{"formula": "amorphous SiO2 film surface with an areal OH density of 4.1/nm²", "case": "(benzene)(1,3-cyclohexadiene)ruthenium adsorbed, in-plane cell area 1.45 nm², pressure of the gas 10 Pa", "xc": "transition-state theory on r2SCAN+rVV10", "remark": "not checked against measurements; one patch of a glass that a learned potential made; the slab has a lower form", "log10 θeq of the intact molecule at 250 °C, neglecting reactions": -4.6}
{"formula": "bare W(110)", "case": "tetrakis(dimethylamido)zirconium adsorbed on a full inhibitor layer of bis(dimethylamino)dimethylsilane (bound by SiMe2(NMe2)2 → SiC4H12N* + C2H6N*; 1.3 per nm²), 1.48 nm² cell, gas at 10 Pa", "xc": "transition-state theory on r2SCAN+rVV10", "remark": "not checked against measurements; with estimated vibrations", "log10 θeq of the intact molecule at 250 °C, neglecting reactions": -8.3}
{"formula": "NH2/NH-terminated amorphous Si3N4 (4.3 NH2/nm², 4.3 NH/nm²)", "case": "tetrakis(ethylmethylamido)hafnium adsorbed on a full inhibitor layer of acetylacetone (enol) (bound by Hacac + NH2* → C5H7O2* + NH3; 3.4 per nm²), less one molecule per cell,, in-plane cell area 1.16 nm², pressure of the gas 10 Pa", "xc": "transition-state theory on HSE06-D3(BJ)//r2SCAN+rVV10", "remark": "not checked against measurements; crowded by its periodic images; one patch of a glass that a learned potential made; the slab has a lower form; with estimated vibrations", "log10 θeq of the intact molecule at 250 °C, neglecting reactions": -8.2}
{"formula": "clean Ru(0001) surface", "case": "RuO4 adsorbed on a full inhibitor layer of isopropanol (bound by iPrOH → C3H7O* + ½ H2; 3.8 per nm²), less one molecule per cell,, in-plane cell area 1.57 nm², pressure of the gas 10 Pa", "xc": "transition-state theory on rev-vdW-DF2//r2SCAN+rVV10", "remark": "not checked against measurements; with estimated vibrations", "log10 θeq of the intact molecule at 250 °C, neglecting reactions": 0.0}
{"formula": "clean Mo(110) surface", "case": "Mo(CO)6 adsorbed on a full inhibitor layer of ethanol (bound by EtOH → C2H5O* + ½ H2; 5.9 per nm²), in-plane cell area 1.54 nm², pressure of the gas 10 Pa", "xc": "transition-state theory on r2SCAN+rVV10", "remark": "not checked against measurements; with estimated vibrations", "log10 θeq of the intact molecule at 250 °C, neglecting reactions": -9.6}
{"formula": "O-terminated TiN(111) with 1 ML O on the sites of the next N layer and H on 1/3 of the O atoms", "case": "MoOF4 adsorbed, in-plane cell area 0.93 nm², pressure of the gas 10 Pa", "xc": "transition-state theory on r2SCAN+rVV10", "remark": "not checked against measurements; crowded by its periodic images; the adsorbed molecule is an ion", "log10 θeq of the intact molecule at 250 °C, neglecting reactions": 0.0}
{"formula": "amorphous Al2O3 with 7.2 OH per nm²", "case": "MoOCl4 adsorbed on a full inhibitor layer of (dimethylamino)trimethylsilane (bound by SiMe3(NMe2) + H* → SiC3H9* + C2H7N; 2.7 per nm²), less one molecule per cell,, 1.11 nm² cell, gas at 10 Pa", "xc": "transition-state theory on optB88-vdW//r2SCAN+rVV10", "remark": "not checked against measurements; one patch of a glass that a learned potential made; the slab has a lower form; with estimated vibrations", "log10 θeq of the intact molecule at 400 °C, neglecting reactions": -5.9}
{"formula": "amorphous Ta2O5 film surface with an areal OH density of 4.7/nm²", "case": "tricarbonyl(1,3-cyclohexadiene)ruthenium adsorbed, in-plane cell area 1.27 nm², pressure of the gas 10 Pa", "xc": "transition-state theory on r2SCAN+rVV10", "remark": "not checked against measurements; one patch of a glass that a learned potential made; the slab has a lower form", "log10 θeq of the intact molecule at 250 °C, neglecting reactions": -4.5}